Crystal	System	Theory	Remark	Thermochemical threshold energy at 0 K [eV]
the gas-phase dissociative ionization e⁻ + BMe3(AsH3) → BMe3 + AsH3⁺ + 2 e⁻	-	ωB97M-V//ωB97X-D3(BJ)	not checked against measurements	9.77
gas-phase ion-pair formation e⁻ + Hf(OEt)4 → Hf(OEt)3⁺ + OEt⁻ + e⁻	-	r2SCAN-D4//ωB97X-D3(BJ)	not checked against measurements	9.16
gas-phase dipolar dissociation e⁻ + HfCl → Hf⁺ + Cl⁻ + e⁻	-	B2GP-PLYP-D3(BJ)//ωB97X-D3(BJ)	not checked against measurements; includes a large, rough spin-orbit shift; spin-contaminated; an atom's spin-orbit lowering may be too small	8.07
gas-phase dissociative electron attachment e⁻ + GeMe3(SMe) → GeMe3 + SMe⁻	-	PBE0-D3(BJ)//ωB97X-D3(BJ)	not checked against measurements	1.63
dipolar dissociation (DD) channel e⁻ + GeHCl<sub>2</sub> → H⁻ + [GeCl<sub>2</sub>]⁺ + e⁻ (gas phase)	-	CCSD(T)//ωB97X-D3(BJ)	not checked against measurements	10.73
gas-phase dissociative electron attachment e⁻ + NiH(dmap) → Ni(dmap)⁻ + H	dmap: 1-dimethylamino-2-propoxo	B2GP-PLYP-D3(BJ)//ωB97X-D3(BJ)	not checked against measurements; a ground state's spin is unsure; an electronic state is unsure	2.86
gas-phase dissociative electron attachment e⁻ + GaCp → Ga + Cp⁻	-	ωB97M-V//ωB97X-D3(BJ)	not checked against measurements	1.82
the gas-phase dissociative ionization e⁻ + tBuSH → StBu⁺ (rearranged) + H + 2 e⁻	parent molecule: tert-butanethiol	r2SCAN-D4//ωB97X-D3(BJ)	not checked against measurements	9.85